When P on O's site in MgO [Fm-3m] (charge +1, spin 1, about D3d symmetry, nucleus: Mg with 5 O at 1.93 to 2.15 Å and 1 P at 2.35 Å, 2.35 Å from the atom with the most spin, mean of 6 alike) is calculated with HSE06 (remark: the isotropic part lacks core polarization), the ²⁵Mg A-tensor eigenvalue closest to zero is -0.88 MHz, the principal value of A(²⁵Mg) with the second-largest magnitude is -0.92 MHz and the ²⁵Mg HFC principal component A_ii (largest in magnitude) is -3.20 MHz.
We ran HSE06 on a C-for-O substitution neighboring a Mg-for-Si substitution in alpha-quartz silicon dioxide (charge -1, spin 1/2, about C1 symmetry, nucleus: Mg with 3 O at 1.85 to 2.41 Å and 1 C at 2.06 Å, part of the defect, 2.06 Å from the atom with the most spin) (remark: the isotropic part lacks core polarization) and found that its ²⁵Mg A-tensor eigenvalue closest to zero is 7.79 MHz, its principal value of A(²⁵Mg) with the second-largest magnitude is 8.45 MHz and its ²⁵Mg HFC principal component A_ii (largest in magnitude) is 9.08 MHz.